| Compound | Space group | Case | Method | Remark | Result |
|---|---|---|---|---|---|
| Al4N2PAs | P3m1, No. 156 | - | r²SCAN | - | a 3.525 Å; unit cell dimension c 11.52 Å; crystal density 3.241 g/cm3; average nearest-neighbour interatomic distance 2.050 Å; shortest interatomic contact 1.859 Å |
| Ca2Au2Al(1 0 0) surface | C2/c, No. 15 | 14.8 Å film | PBEsol | - | D(E) averaged from about 0.2 eV below to about 0.2 eV above EF 0.517 states/eV per atom |
| La4YGa5 | P4/mmm | - | LDA | doubtful: it includes the strain energy of another functional's geometry | ΔEf -0.56 eV/atom |
| TiSiC2 | Pmc21, No. 26 | - | OFR2 | - | calculated lowest direct bandgap 0.778 eV |
| CuAg3Cd2I8 | C2, No. 5 | - | PBEsol | doubtful: two programs disagree under PBEsol | mh* (harmonic average over directions) 0.636 m0 |
| ScIn3GaN5 | R3m, No. 160 | neutral In vacancy (V_In) (site 2 of 3), 30-atom cell | r²SCAN | - | mean outward displacement of first-shell atoms from the defect site 0.148 Å; largest displacement of a host atom 0.216 Å |
| Mg3Cd2HgTe6 | Cm, No. 8 | neutral Cd vacancy (V_Cd) (site 1 of 2), 36-atom cell, from the pure elements | AM05 | doubtful: it includes the strain energy of another functional's geometry | ΔEf 2.78 eV |
| Zr6C5 | C2/m, No. 12 | neutral C vacancy (V_C) (site 1 of 3), 33-atom cell | HSE06 | - | D(E) averaged from about 0.4 eV below to about 0.4 eV above EF 0.243 states/eV per atom |
| Be3ZnO4(1 0 0) surface | I-42m, No. 121 | 6.0 Å film | r²SCAN+D3(BJ)-ATM | - | IP 6.82 eV |
| LaNiAu2 | Cmcm, No. 63 | - | r²SCAN+rVV10 | - | ΔEf -0.61 eV/atom |
| SrCuGe(0 0 1) surface | P213, No. 198 | 6.5 Å film | PBEsol | - | WF 3.01 eV |
| Ag3SiTe4 | I-42m | (100) surface, 15.4 Å film | r²SCAN | - | average nearest-neighbour interatomic distance 2.613 Å; vertical distance between the film's topmost and bottommost nuclei 15.92 Å; shortest interatomic contact 2.502 Å |